harmonic transition-state theory on RPBE//rev-vdW-DF2 gives Cp(ads) + O(ads) → cyclo[CCHCHCHCH](ads) + OH(ads) on the Mo(110) surface a log10 of the forward rate coefficient in s⁻¹ per surface site at 200 °C, for unit coverages of the reactants of -2.1, a log10 of the forward rate coefficient in s⁻¹ per surface site at 300 °C, for unit coverages of the reactants of 0.5, a log10 of the forward rate coefficient in s⁻¹ per surface site at 400 °C, for unit coverages of the reactants of 2.4 and a log10 of the reverse rate constant in s⁻¹ at 300 °C, per site at unit coverages of 7.8.

harmonic transition-state theory on rev-vdW-DF2 gives the reaction (MeCp)* + O* → cyclo[C(CH2)CHCHCHCH]* + OH* on Ru(0001) (remark: this method missed its lab check on barriers) a log10 of the forward rate coefficient in s⁻¹ per surface site at 200 °C, for unit coverages of the reactants of 0.6, a log10 of the forward rate coefficient in s⁻¹ per surface site at 300 °C, for unit coverages of the reactants of 2.7, a log10 of the forward rate coefficient in s⁻¹ per surface site at 400 °C, for unit coverages of the reactants of 4.2 and a log10 of the reverse rate constant in s⁻¹ at 300 °C, per site at unit coverages of 4.1.

harmonic transition-state theory on rev-vdW-DF2 gives the reaction SiSiSi* → Si2* + Si* on Ir(211) (remark: this method missed its lab check on barriers; an adsorbate's atoms are at most weakly bonded to each other; the barrier may be too low, as DFT didn't follow the whole path) a log10 of the forward rate coefficient in s⁻¹ at 200 °C of 7.4, a log10 of the forward rate coefficient in s⁻¹ at 300 °C of 8.4 and a log10 of the forward rate coefficient in s⁻¹ at 400 °C of 9.0.

harmonic transition-state theory on r²SCAN+rVV10//rev-vdW-DF2 predicts that the reaction Rh(CH2CHCHCH2)* → Rh(CH2CHCCH2)* + H* on Rh(111) (remark: the same calculation in rev-vdW-DF2 missed its lab check on barriers; the slab's lower magnetic state isn't used) has a log10 of the forward rate coefficient in s⁻¹ at 200 °C of 7.9, a log10 of the forward rate coefficient in s⁻¹ at 300 °C of 8.8, a log10 of the forward rate coefficient in s⁻¹ at 400 °C of 9.4 and a log10 of the reverse rate constant in s⁻¹ at 300 °C, per site at unit coverages of 6.1.